Calculated properties

Task: estimate the LAK ΔSCF on r2SCAN geometries result for a Zn atom (neighbours O at 1.90, 1.97, 1.99 and 2.09 Å; nearest metal Ga at 2.93 Å; 3.14 Å from the defect) at interstitial H (charge +1; as a hydroxyl; nearest metals Zn at 2.4 Å, Ga at 2.6 Å, Zn at 2.6 Å, Zn at 2.7 Å and In at 2.8 Å) in amorphous In-Ga-Zn-O (In:Ga:Zn = 5:1:6) (remark: not checked against measurements; a learned potential made the glass; without the cell's charged background, about 0.2 eV higher per unit of positive charge).
Answer: ΔBE(Zn 2p) relative to the Zn mean in the defect-free film 0.47 eV

Q: What does r2SCAN ΔSCF give for a Zn atom (neighbours O at 1.96, 2.08 and 2.12 Å; H at 1.62 Å; nearest metal Zn at 2.88 Å; 1.62 Å from the defect) at an O vacancy with one H 4.0 Å away (charge -1; as H on metal; the missing O was bonded to 1 In, 1 Ga and 1 Zn; the metals nearest to the vacant site are Ga at 1.4 Å, In at 1.7 Å, Zn at 2.2 Å, Zn at 3.3 Å and In at 3.5 Å) in glassy InGaZnO4 (remark: not checked against measurements; a learned potential made the glass; metals trap two of the electrons, and in HSE06 such forms are almost never as stable as charge +1; without the cell's charged background, about 0.2 eV higher per unit of positive charge)?
A: The ΔBE(Zn 2p) relative to the Zn mean in the defect-free film is 0.04 eV.

Q: What does r2SCAN ΔSCF give for a Zn atom (neighbours O at 1.95, 2.00 and 2.07 Å; H at 1.65 Å; nearest metal In at 3.10 Å; 1.65 Å from the defect) at an O vacancy holding two H (charge 0; as two H on metals; the missing O was bonded to 2 In and 1 Zn; nearest metals Zn at 2.0 Å, In at 2.2 Å, In at 2.5 Å, Zn at 2.7 Å and In at 3.5 Å) in amorphous In-Zn-O with In:Zn = 5:1 (remark: not checked against measurements; a learned potential made the glass; includes a lasting rearrangement of the glass)?
A: The ΔBE(Zn 2p) relative to the Zn mean in the defect-free film is 0.25 eV.

Task: estimate the LAK ΔSCF on r2SCAN geometries result for a Zn atom (neighbours O at 1.88, 1.89 and 1.93 Å; nearest metal Zn at 2.64 Å; 2.19 Å from the defect) at an O vacancy (charge +2; the missing O was bonded to 1 Ga and 2 Zn; nearest metals Zn at 2.2 Å, Zn at 2.3 Å, Ga at 2.7 Å, Ga at 3.1 Å and Zn at 3.3 Å) in amorphous Ga-Zn-O with Ga:Zn = 1:5 (remark: not checked against measurements; a learned potential made the glass; includes a lasting rearrangement of the glass; without the cell's charged background, about 0.2 eV higher per unit of positive charge).
Answer: ΔBE(Zn 2p) relative to the Zn mean in the defect-free film 0.90 eV

Q: What does r2SCAN ΔSCF give for a Zn atom (neighbours O at 1.94, 1.97 and 2.09 Å; H at 1.66 Å; nearest metal Zn at 2.46 Å; 1.66 Å from the defect) at interstitial H (charge -1; as H on metal; nearest metals Zn at 1.7 Å, Zn at 1.7 Å, Zn at 2.6 Å, In at 2.6 Å and In at 3.3 Å) in amorphous In-Zn-O with In:Zn = 1:5 (remark: not checked against measurements; a learned potential made the glass; usually not the lowest form at this charge; without the cell's charged background, about 0.2 eV higher per unit of positive charge)?
A: The ΔBE(Zn 2p) relative to the Zn mean in the defect-free film is 0.51 eV.

Q: What does LAK ΔSCF on r2SCAN geometries give for a Zn atom (neighbours O at 1.93, 1.96, 2.02 and 2.07 Å; nearest metal Zn at 3.00 Å; 3.52 Å from the defect) at interstitial H (charge +1; as a hydroxyl; nearest metals Zn at 2.4 Å, Ga at 2.4 Å, In at 2.4 Å, In at 2.5 Å and Zn at 2.6 Å) in amorphous In-Ga-Zn oxide (In:Ga:Zn = 5:1:3) (remark: not checked against measurements; a learned potential made the glass; without the cell's charged background, about 0.2 eV higher per unit of positive charge)?
A: The ΔBE(Zn 2p) relative to the Zn mean in the defect-free film is 0.21 eV.

Task: estimate the r2SCAN ΔSCF result for a Zn atom (neighbours O at 1.98, 2.01, 2.04, 2.12 and 2.22 Å; nearest metal In at 3.06 Å) in amorphous In-Ga-Zn oxide (In:Ga:Zn = 3:2:1) (defect-free, quenched sample 6) (remark: not checked against measurements; a learned potential made the glass).
Answer: ΔBE(Zn 2p) relative to the Zn mean in the defect-free film -0.47 eV

Q: What does PBEsol ΔSCF on HSE06 geometries give for a Zn atom (bonded to 3 O at 1.82 to 1.93 Å; 3.4 Å from the defect's centre; 1.6 Å into the amorphous In3GaZn2O8 from the interface) at an O vacancy with 2 Al in place of 2 Hf beside it (charge 0; 1.1 Å into the amorphous HfO2 from the interface) in a stack of all-amorphous HfO2-on-In3GaZn2O8 stack (remark: atoms' shifts narrowly missed their lab check; one small model of the interface; includes a wider rearrangement of the stack; atoms move off their sites)?
A: The E_B(Zn 2p, with defect) − E_B(Zn 2p, same atom without defect) is 0.90 eV, the Zn 2p binding-energy shift excluding final-state screening, vs. the same atom with no defect is 0.94 eV and the core-hole screening contribution to the Zn 2p shift with respect to the same atom in the absence of the defect is -0.04 eV.

Task: estimate the LAK ΔSCF on r2SCAN geometries result for a Zn atom (with a share of the trapped electrons; neighbours O at 1.96 and 2.02 Å; H at 1.84 Å; nearest metal Ga at 2.46 Å; 1.58 Å from the defect) at an O vacancy holding one H (charge -1; as H on metal; the missing O was bonded to 1 In, 2 Ga and 1 Zn; nearest metals Zn at 1.6 Å, Ga at 2.0 Å, Ga at 2.1 Å, In at 2.5 Å and Ga at 2.9 Å) in amorphous In-Ga-Zn-O (In:Ga:Zn = 2:3:1) (remark: not checked against measurements; a learned potential made the glass; it may ionize in a larger cell; metals trap two of the electrons, and in HSE06 such forms are almost never as stable as charge +1; without the cell's charged background, about 0.2 eV higher per unit of positive charge).
Answer: ΔBE(Zn 2p) relative to the Zn mean in the defect-free film 0.19 eV

Task: estimate the r2SCAN ΔSCF result for a Zn atom (neighbours O at 1.94, 2.02, 2.03, 2.06 and 2.29 Å; nearest metal Zn at 2.97 Å; 2.92 Å from the defect) at interstitial H (charge +1; as a hydroxyl; nearest metals Zn at 2.3 Å, Zn at 2.5 Å, In at 2.7 Å, In at 2.7 Å and In at 2.7 Å) in amorphous In-Zn-O with In:Zn = 1:2 (remark: not checked against measurements; a learned potential made the glass; without the cell's charged background, about 0.2 eV higher per unit of positive charge).
Answer: ΔBE(Zn 2p) relative to the Zn mean in the defect-free film -0.07 eV

Q: What does HSE06 ΔSCF on r2SCAN geometries give for a Zn atom (with a share of the trapped electrons; neighbours O at 2.03, 2.06 and 2.44 Å; nearest metal Ga at 2.43 Å; 1.74 Å from the defect) at an O vacancy (charge 0; the missing O was bonded to 2 Ga and 1 Zn; nearest metals Ga at 1.7 Å, Zn at 1.7 Å, Ga at 2.4 Å, Ga at 3.2 Å and Ga at 3.5 Å) in amorphous Ga-Zn-O with Ga:Zn = 2:1 (remark: not checked against measurements; a learned potential made the glass)?
A: The ΔBE(Zn 2p) relative to the Zn mean in the defect-free film is 0.36 eV.

Task: estimate the r2SCAN ΔSCF on HSE06 geometries result for a Zn atom (bonded to 3 O at 1.99 to 2.12 Å and 1 Zn at 2.48 Å; 2.0 Å from the defect's centre; 7.3 Å into the amorphous In3GaZn2O8 from the other interface) at an O vacancy (charge 0; 6.8 Å into the amorphous In3GaZn2O8 from the interface) in a stack of all-amorphous Al2O3-on-In3GaZn2O8 stack (remark: atoms' shifts narrowly missed their lab check; one small model of the interface; includes a wider rearrangement of the stack; atoms move off their sites).
Answer: Zn 2p BE shift (reference: mean peak position inside the amorphous In3GaZn2O8, defect absent) -0.25 eV

Task: estimate the HSE06 ΔSCF on r2SCAN geometries result for a Zn atom (neighbours O at 1.94, 2.00, 2.09 and 2.20 Å; H at 1.81 Å; nearest metal Zn at 2.82 Å; 1.81 Å from the defect) at interstitial H (charge -1; as H on metal; nearest metals Zn at 1.8 Å, Ga at 1.8 Å, Zn at 2.2 Å, Zn at 2.5 Å and Zn at 2.7 Å) in amorphous In-Ga-Zn-O (In:Ga:Zn = 1:1:4) (remark: not checked against measurements; a learned potential made the glass; usually not the lowest form at this charge; without the cell's charged background, about 0.2 eV higher per unit of positive charge).
Answer: ΔBE(Zn 2p) relative to the Zn mean in the defect-free film 0.07 eV

Q: What does LAK ΔSCF on r2SCAN geometries give for a Zn atom (with a share of the trapped electrons; neighbours O at 1.94, 2.01 and 2.16 Å; nearest metal Ga at 2.53 Å; 1.73 Å from the defect) at an O vacancy with one H 2.5 Å away (charge -1; as H on metal; the missing O was bonded to 1 Ga and 2 Zn; the metals nearest to the vacant site are Ga at 1.6 Å, Zn at 1.7 Å, Zn at 2.2 Å, Ga at 2.9 Å and Ga at 3.3 Å) in amorphous Ga-Zn-O with Ga:Zn = 1:1 (remark: not checked against measurements; a learned potential made the glass; metals trap two of the electrons; without the cell's charged background, about 0.2 eV higher per unit of positive charge)?
A: The ΔBE(Zn 2p) relative to the Zn mean in the defect-free film is -0.23 eV.

Q: What does r2SCAN ΔSCF give for a Zn atom (neighbours O at 1.95, 2.04, 2.05, 2.11 and 2.45 Å; H at 1.97 Å; nearest metal Zn at 2.72 Å; 1.97 Å from the defect) at interstitial H (charge -1; as H on metal; nearest metals Zn at 2.0 Å, In at 2.0 Å, Zn at 2.0 Å, Zn at 2.3 Å and Zn at 3.1 Å) in amorphous In-Zn-O with In:Zn = 2:1 (remark: not checked against measurements; a learned potential made the glass; it may ionize in a larger cell; usually not the lowest form at this charge; without the cell's charged background, about 0.2 eV higher per unit of positive charge)?
A: The ΔBE(Zn 2p) relative to the Zn mean in the defect-free film is -0.24 eV.

Q: What does LAK ΔSCF on r2SCAN geometries give for a Zn atom (with a share of the trapped electrons; neighbours O at 1.93, 2.03 and 2.07 Å; nearest metal Zn at 2.40 Å; 1.83 Å from the defect) at an O vacancy (charge 0; the missing O was bonded to 1 Ga and 3 Zn; nearest metals Zn at 1.7 Å, Zn at 1.8 Å, Zn at 1.9 Å, Ga at 3.0 Å and Zn at 3.2 Å) in amorphous Ga-Zn oxide (Ga:Zn = 1:2) (remark: not checked against measurements; a learned potential made the glass; includes a lasting rearrangement of the glass)?
A: The ΔBE(Zn 2p) relative to the Zn mean in the defect-free film is -0.18 eV.